{"compound": "FrYTe2", "space_group": "P63/mmc", "method": "mBEEF", "ΔE_f [eV atom⁻¹]": -1.58}
{"compound": "rhombohedral NaZnSH", "space_group": "#166", "method": "DFT (r2SCAN)", "min. optical phonon freq. at Γ (imag. as negative) [1/cm]": 62.58, "mean electronic dielectric constant ε_∞": 4.116, "long-wavelength refractive index n_∞ averaged over polarisation directions": 2.029, "birefringence (n_e − n_o)": -0.181}
{"compound": "trigonal ordered RuSi0.5Ge1.5", "space_group": "#156", "method": "PET-OMat-S (machine-learned potential)", "remark": "without LO-TO splitting", "top zone-centre optical mode [1/cm]": 288}
{"compound": "BeSe", "space_group": "P4/nmm", "system": "+1% uniaxial strain along [100]", "method": "r2SCAN+D3(BJ)", "min. optical phonon freq. at Γ (imag. as negative) [1/cm]": 137.1}